wurtzite GaN (P63mc), Be on Ga's site next to F on N's site, charge +1, atom: N with 1 Be at 1.70 Å and 3 Ga at 1.95 to 1.97 Å, 1.7 Å from the defect
functional: r²SCAN
Bader charge of N (ground state): -1.79 e
change in the Bader charge of N (from the perfect crystal): -0.18 e